First-principles data

rock salt AlN with Zn on 25% of the cation sites and Sn on 25% of the cation sites, stress-free, one quasi-random Al24Zn12Sn12N48 cell / r²SCAN+rVV10 / effective number of nearest neighbors of Al: 5.6 / average first-shell bond length of Al: 2.060 Å / effective number of nearest neighbors of Sn: 5.9 / average first-shell bond length of Sn: 2.156 Å / effective number of nearest neighbors of Zn: 5.6 / average first-shell bond length of Zn: 2.186 Å
Ga-Y codoped zincblende AlN with 4.17% and 4.17% of the cations replaced, respectively, no applied stress, one SQS realization with cell contents Al₄₄Ga₂Y₂N₄₈ / r²SCAN+rVV10 / effective number of nearest neighbors of Al: 4.0 / average first-shell bond length of Al: 1.896 Å / effective number of nearest neighbors of Y: 4.0 / average first-shell bond length of Y: 2.178 Å / effective number of nearest neighbors of Ga: 4.0 / average first-shell bond length of Ga: 1.952 Å
Ga-Gd co-doped wurtzite AlN with 4.17% Ga and 4.17% Gd on the cation sites, no applied stress, one SQS realization with cell contents Al₄₄Ga₂Gd₂N₄₈ / r²SCAN+rVV10 / effective number of nearest neighbors of Al: 4.0 / average first-shell bond length of Al: 1.895 Å / effective number of nearest neighbors of Ga: 4.0 / average first-shell bond length of Ga: 1.950 Å / effective number of nearest neighbors of Gd: 4.0 / average first-shell bond length of Gd: 2.203 Å
layered hexagonal (held flat) Al0.75Sc0.25N with Si on 6.25% of the cation sites and compensating vacancies on 2.08% of the cation sites, clamped to the wurtzite phase's (0001) plane at -1% biaxial strain, one quasi-random Al32Sc12Si3N48 cell / r²SCAN+rVV10 / effective number of nearest neighbors of Al: 3.4 / average first-shell bond length of Al: 1.826 Å / effective number of nearest neighbors of Sc: 4.2 / average first-shell bond length of Sc: 2.023 Å / effective number of nearest neighbors of Si: 3.3 / average first-shell bond length of Si: 1.686 Å
cubic rocksalt (B1) AlN with zinc and molybdenum substituting 25% and 8.33% of the cations, respectively, no applied stress, one SQS realization with cell contents Al₃₂Zn₁₂Mo₄N₄₈ / r²SCAN+rVV10 / effective number of nearest neighbors of Al: 5.7 / average first-shell bond length of Al: 2.034 Å / effective number of nearest neighbors of Zn: 5.8 / average first-shell bond length of Zn: 2.145 Å / effective number of nearest neighbors of Mo: 4.9 / average first-shell bond length of Mo: 1.974 Å
Mg/Zr co-substituted AlN in the layered hexagonal phase, kept flat, with cation-site fractions of 8.33% and 8.33%, respectively, ε_xx = ε_yy = +2% referred to the wurtzite phase's (0001) plane, one SQS realization, Al₄₀Mg₄Zr₄N₄₈ / r²SCAN+rVV10 / effective number of nearest neighbors of Al: 3.9 / average first-shell bond length of Al: 1.884 Å / effective number of nearest neighbors of Mg: 4.5 / average first-shell bond length of Mg: 2.032 Å / effective number of nearest neighbors of Zr: 4.5 / average first-shell bond length of Zr: 2.052 Å
zb-Al₀.₇₅Sc₀.₂₅N supercell whose cation sublattice is 4.17% hafnium and whose anion sublattice is 4.17% carbon, no applied stress, one SQS realization with cell contents Al₃₄Sc₁₂Hf₂C₂N₄₆ / r²SCAN+rVV10 / effective number of nearest neighbors of Al: 4.0 / average first-shell bond length of Al: 1.916 Å / effective number of nearest neighbors of Sc: 4.0 / average first-shell bond length of Sc: 2.071 Å / effective number of nearest neighbors of Hf: 4.0 / average first-shell bond length of Hf: 2.053 Å
cubic rocksalt (B1) AlN with beryllium and tin substituting 8.33% and 8.33% of the cations, respectively, no applied stress, one SQS realization with cell contents Al₄₀Be₄Sn₄N₄₈ / r²SCAN+rVV10 / effective number of nearest neighbors of Al: 5.9 / average first-shell bond length of Al: 2.027 Å / effective number of nearest neighbors of Sn: 5.9 / average first-shell bond length of Sn: 2.117 Å / effective number of nearest neighbors of Be: 3.1 / average first-shell bond length of Be: 1.773 Å
layered hexagonal (held flat) AlN with Zn on 4.17% of the cation sites and Ge on 4.17% of the cation sites, stress-free, one quasi-random Al44Zn2Ge2N48 cell / r²SCAN+rVV10 / effective number of nearest neighbors of Al: 4.6 / average first-shell bond length of Al: 1.944 Å / effective number of nearest neighbors of Zn: 4.7 / average first-shell bond length of Zn: 2.056 Å / effective number of nearest neighbors of Ge: 4.6 / average first-shell bond length of Ge: 1.924 Å
cubic rocksalt (B1) Al₀.₇₅Sc₀.₂₅N with zinc and hafnium substituting 2.08% and 2.08% of the cations, respectively, no applied stress, one SQS realization with cell contents Al₃₄Sc₁₂HfZnN₄₈ / r²SCAN+rVV10 / effective number of nearest neighbors of Al: 5.9 / average first-shell bond length of Al: 2.061 Å / effective number of nearest neighbors of Sc: 5.9 / average first-shell bond length of Sc: 2.156 Å / effective number of nearest neighbors of Zn: 5.7 / average first-shell bond length of Zn: 2.153 Å
Ca/Ti co-substituted Al₀.₆₇Sc₀.₃₃N in the layered hexagonal phase, kept flat, with cation-site fractions of 4.17% and 4.17%, respectively, no applied stress, one SQS realization with cell contents Al₂₈Sc₁₆Ti₂Ca₂N₄₈ / r²SCAN+rVV10 / effective number of nearest neighbors of Al: 4.5 / average first-shell bond length of Al: 1.982 Å / effective number of nearest neighbors of Sc: 4.8 / average first-shell bond length of Sc: 2.117 Å / effective number of nearest neighbors of Ti: 4.8 / average first-shell bond length of Ti: 2.008 Å
zb-Al₀.₇₅Sc₀.₂₅N supercell whose cation sublattice is 2.08% hafnium and whose anion sublattice is 2.08% carbon, no applied stress, one SQS realization with cell contents Al₃₅Sc₁₂HfCN₄₇ / r²SCAN+rVV10 / effective number of nearest neighbors of Al: 4.0 / average first-shell bond length of Al: 1.912 Å / effective number of nearest neighbors of Sc: 4.0 / average first-shell bond length of Sc: 2.067 Å / effective number of nearest neighbors of Hf: 4.0 / average first-shell bond length of Hf: 2.044 Å